Simulation summary

H/Ge(110) with one H atop every surface Ge atom, recoil ejection of H from the surface, PKA: outermost H with 1 H–Ge bond to the surface, E_PKA = 3.397 eV, direction: outward normal, cell: 1.36 nm², temperature: 0 K, one trajectory / r2SCAN molecular dynamics / kinetic energy of the H along the normal (at 2.21 fs) 2.51 eV / kinetic energy of the H along the normal (at 4.99 fs) 1.27 eV / kinetic energy of the H along the normal (at 8.91 fs) 0.58 eV / kinetic energy of the H along the normal (at 14.12 fs) 0.31 eV